Calculated properties

Eliashberg theory (on r2SCAN's linear response, with PBEsol's spin-orbit correction) predicts that PdAuPb4 (space group No. 125) (spin-orbit: if heavy) has a coherence length without defects in r2SCAN, with any correction for spin-orbit coupling of 139 nm, a spread of the superconducting gap over the Fermi surface in r2SCAN, with any correction for spin-orbit coupling of 19 % and a product of λ and the phonons' mean square energy of 35.9 meV².
Eliashberg theory (on r2SCAN's linear response, with PBEsol's spin-orbit correction) predicts that TaNbW (space group No. 42) has a coherence length without defects in r2SCAN, with any correction for spin-orbit coupling of 201 nm, a product of λ and the phonons' mean square energy of 198 meV² and a logarithmic mean energy of the phonons that couple in r2SCAN, with any correction for spin-orbit coupling of 15.2 meV.
Eliashberg theory (on r2SCAN's linear response, with PBEsol's spin-orbit correction) gives Pd2Te (space group No. 36) (spin-orbit: if heavy) a coherence length without defects in r2SCAN, with any correction for spin-orbit coupling of 102 nm, a spread of the superconducting gap over the Fermi surface in r2SCAN, with any correction for spin-orbit coupling of 32 % and a product of λ and the phonons' mean square energy in r2SCAN, with any correction for spin-orbit coupling of 66 meV².
Eliashberg theory (on r2SCAN's linear response, with PBEsol's spin-orbit correction) predicts that Hf2TaB6 (space group P6/mmm) (spin-orbit: if heavy) has a coherence length without defects in r2SCAN, with any correction for spin-orbit coupling of 5961 nm and a product of λ and the phonons' mean square energy in r2SCAN, with any correction for spin-orbit coupling of 1032 meV².
Eliashberg theory (on r2SCAN's linear response, with PBEsol's spin-orbit correction) gives rhombohedral Ir3Te8 a coherence length without defects in r2SCAN, with any correction for spin-orbit coupling of 221 nm, a product of λ and the phonons' mean square energy in r2SCAN, with any correction for spin-orbit coupling of 88 meV² and a logarithmic mean energy of the phonons that couple in r2SCAN, with any correction for spin-orbit coupling of 9.9 meV.
Eliashberg theory (on r2SCAN's linear response, with PBEsol's spin-orbit correction) gives Rb3Li2Sn9 (space group No. 71) a coherence length without defects in r2SCAN, with any correction for spin-orbit coupling of 294 nm, a product of λ and the phonons' mean square energy in r2SCAN, with any correction for spin-orbit coupling of 74 meV² and a logarithmic mean energy of the phonons that couple in r2SCAN, with any correction for spin-orbit coupling of 7.2 meV.
Eliashberg theory (on r2SCAN's linear response, with PBEsol's spin-orbit correction) predicts that Hf3ZnO (space group No. 63) has a coherence length without defects in r2SCAN, with any correction for spin-orbit coupling of 365 nm, a product of λ and the phonons' mean square energy in r2SCAN, with any correction for spin-orbit coupling of 202 meV² and a logarithmic mean energy of the phonons that couple in r2SCAN, with any correction for spin-orbit coupling of 14.3 meV.
Eliashberg theory (on r2SCAN's linear response, with PBEsol's spin-orbit correction) predicts that HfTi4N4 (space group I4/m) has a coherence length without defects in r2SCAN, with any correction for spin-orbit coupling of 43 nm, a product of λ and the phonons' mean square energy in r2SCAN, with any correction for spin-orbit coupling of 1215 meV² and a logarithmic mean energy of the phonons that couple of 32.7 meV.